Computed values

compound & symmetry & system & functional & remark & result \\
\hline
amorphous SiO$_2$ surface with an OH density of 4.1 nm⁻² & - & reaction O-H* + SiH3(NSi2H6) → O-SiH2(NSi2H6)* + H2 (first ligand exchange), A = 1.45 nm² per surface cell & ωB97M-V//r²SCAN+rVV10 with a CCSD(T) cluster correction & r2SCAN+rVV10 missed its lab check on barriers; one patch of a glass that a learned potential made & barrier height referenced to the adsorbed state 1.78 eV; TS energy vs. separated reactants 1.01 eV; ΔE‡_rev (adsorbed products) 2.47 eV; max(E$_j$ − E$_i$) over all states i and later states j of the reaction path, including the desorbed state 1.78 eV \\
the gas-phase reaction Zn(acac)2(NMe3) → Zn(acac)2 + NMe3 & - & acac: acetylacetonato & ωB97M-V//PBE0-D3(BJ) & not checked against measurements & bond dissociation enthalpy, ΔH_298 52.8 kJ mol⁻¹; reaction Gibbs energy, Δ$_r$G, at T = 298 K and p = 1 bar 9 kJ mol⁻¹; reaction Gibbs energy, Δ$_r$G, at T = 500 K and p = 1 bar -22 kJ mol⁻¹; reaction Gibbs energy, Δ$_r$G, at T = 700 K and p = 1 bar -53 kJ mol⁻¹ \\
elementary step CH$_2$CHO* + O* → CH$_2$CO* + OH* on Ru(0001) & - & - & optB88-vdW//rev-vdW-DF2 & not checked against measurements & Δ$_r$E for separately adsorbed species 0.45 eV \\
free pair of neutral chromium and manganese atoms & - & unrestricted formalism, lowest electronic state obtained & scalar-relativistic r²SCAN & - & net unpaired electron count at an internuclear distance of 0.6 Å 1; net unpaired electron count at an internuclear distance of 0.7 Å 1; net unpaired electron count at an internuclear distance of 0.8 Å 1; net unpaired electron count at an internuclear distance of 0.9 Å 1; net unpaired electron count at an internuclear distance of 1 Å 1; net unpaired electron count at an internuclear distance of 1.1 Å 1 \\
HfAg & P4/nmm, no. 129 & r2SCAN lattice parameters and atomic positions & r²SCAN + SOC + Boltzmann transport with a constant mean free path & the same calculation in r2SCAN missed its lab check; a component's sign depends on the scattering that is assumed & ordinary R$_H$ at 295 K (H ∥ a, low-field limit, negative if electron-like) 1.77 ×10⁻¹⁰ m³/C; low-field ordinary Hall coefficient R$_H$ at 295 K for B ∥ c 0.106 ×10⁻¹⁰ m³/C; orientation-averaged normal Hall coefficient at 295 K (low field, negative for n-type conduction) 1.21 ×10⁻¹⁰ m³/C \\
aqueous [Si(C3H2O4)(OH)4]²⁻ & - & trigonal bipyramidal, singlet, ligand bound by 1 carboxyl O; ligand, in any protonation state: malonate & ωB97M-V/SMD//B3LYP-D4 with no outer waters & - & partial charge on Si from IAO population analysis 1.87 e; intrinsic atomic orbital charge on the malonate ligand -1.61 e; average net charge per OH⁻ ligand from IAO population analysis -0.56 e; q$_{IAO}$(most positive H) 0.402 e \\
otherwise H-covered Si(111) & - & band of the Si-H stretch of SiH bonded to three Si (3 modes per cell) at the reacting site after the step SiH2Cl2(g) → SiHCl2* + H* (at two neighbouring top atoms (bare Si and bare Si)), 1.2 nm² cell & r²SCAN+rVV10 & the product may have lower forms & ω$_{harm}$ (lowest mode of the band) 2164 cm-1; ω$_{harm}$ (highest mode of the band) 2179 cm-1 \\
the reaction SiClN(C(CH3)(NCH3))(CH3)* → SiN(C(CH3)(NCH3))(CH3)* + Cl* on Ni-terminated δ-Ni2Si(100) (axes b < a < c) & - & - & harmonic transition-state theory on r²SCAN+rVV10//rev-vdW-DF2 & the same calculation in rev-vdW-DF2 missed its lab check on barriers; the surface itself rearranges & log10 of the forward rate constant in s⁻¹ at 200 °C 9.0; log10 of the forward rate constant in s⁻¹ at 300 °C 9.6; log10 of the forward rate constant in s⁻¹ at 400 °C 10.0; log10 of the reverse rate constant in s⁻¹ at 300 °C, per site at unit coverages 9.9 \\
vapor-phase Hf(OH)$_3$ splitting into neutral Hf(OH)$_2$ and OH fragments & - & - & B2GP-PLYP-D3(BJ)//ωB97X-D3(BJ) & not checked against measurements & bond dissociation energy at 0 K 5.46 eV \\
a-InGaZnO$_4$ obtained at a quenching rate of 270 K ps⁻¹ & - & O atom (neighbours Zn at 1.91 Å (which has 4 O), Zn at 1.92 Å (5 O), In at 2.03 Å (5 O)), pristine, quenched model 3, 1 eV broadening, energies calibrated against the measured ZnO peak & LAK with a full core hole on r²SCAN geometries & such values missed their lab check; a learned potential made the glass & O K-edge absorption threshold (taken at a cross-section of 0.25 Mb) 531.21 eV; O K-edge XAS centroid (528–548 eV) 538.48 eV; oxygen K-edge absorption peak energy (1st of 4 peaks) 533.9 eV; photon energy of O K-edge absorption peak 2 of 4 537.0 eV; O K-edge XAS peak energy E$_{peak}$ (3rd of 4) 539.6 eV; O K-edge XANES peak energy (peak 4 of 4) 543.2 eV \\
clean copper (111) surface & - & reaction Hf(NEtMe)4 → C12H31HfN4* + H* (by C-H scission; Hf(NEtMe)4 = tetrakis(ethylmethylamido)hafnium) at a full inhibitor layer of 3-hexyne (bound by hexyne → C6H9* + ½ H2; 2.7 per nm²), less one molecule per cell,, A = 1.48 nm² per cell & optB88-vdW//r²SCAN+rVV10 & not checked against measurements; a product has no bond to the surface, and might desorb; the inhibitors move aside, over an unknown barrier & energy of the adsorbed products relative to the separated reactants -0.09 eV \\
gas-phase dissociative ionization e⁻ + n-C5H12 → nBu + CH3⁺ + 2 e⁻ & - & parent molecule: pentane & B2GP-PLYP-D3(BJ)//ωB97X-D3(BJ) & this method's mean absolute error is over its lab check's limit & thermodynamic energy threshold E$_{thr}$ at 0 K 13.44 eV \\
WC & P-6m2 & Ru migration by the vacancy mechanism, on C's site, paired with a vacancy of C & PBEsol on r²SCAN geometries & the same calculation in r2SCAN missed its lab check; an upper bound & activation energy of diffusion at a fixed vacancy concentration 2.25 eV \\
NiSi (MnP-type), (101) twin boundary, S on Ni site & - & most stable site, solute coverage of 1 atom per 1.01 nm² & DFT (r2SCAN) & - & d$_{min}$(S-Ni) at the S solute 2.24 Å; d$_{min}$(S-Si) at the S solute 2.76 Å; net Bader charge of the S solute -0.65 e; V$_{Vor}$(S solute) 15.2 Å^3 \\
N on O's site in a stack of monoclinic HfO$_2$(001) between TaN(001) electrodes & - & 8.9 angstrom from the electrode's outer atomic plane at interface no. 1, inside monoclinic HfO$_2$, bonding partners 3 Hf, 7.5×10¹³ per square centimetre & hybrid DFT (HSE06) & one site in one model; unstable Bader basins & number of electrons the electrode gains from the defect, from Bader analysis -0.37; Bader charge on N -1.71 e \\
gas-phase reaction CH3C(CH3)NH → CH3C(CH3)N + H & - & - & optB88-vdW//PBE0-D3(BJ) & not checked against measurements & ΔH_298K of reaction 370.1 kJ mol⁻¹ \\